First-principles data

According to rev-vdW-DF2, Zr2TiMoTe8 [P2/m] has a ⟨d⟩ from the Te site to its 3 NNs of 2.830 Å.
At the LDA level, Te2SiO6 [P21/c] shows a ⟨d⟩ from the Te site to its 3 NNs of 1.918 Å.
According to PBE+D3(BJ), monoclinic GeSn3Te8 [P2/m] has a ⟨d⟩ from the Te site to its 3 NNs of 3.005 Å.
According to PBE+D3(BJ), monoclinic SnTaTe4 [P2/m] has a ⟨d⟩ from the Te site to its 3 NNs of 2.899 Å.
According to PBE, HgAlInTe2Se2 [C2] has a ⟨d⟩ from the Te site to its 3 NNs of 2.777 Å.